Calculated properties

## one additional N atom incorporated in an amorphous Ta₄N₅ matrix, mean over cells, at the most stable site
r2SCAN results
remark: a most stable site has a host atom moved to another place, and a lower one may have been missed; a learned potential made the glass
distance from N to the nearest host atom: 2.02 Å
coordination number of N: 4.7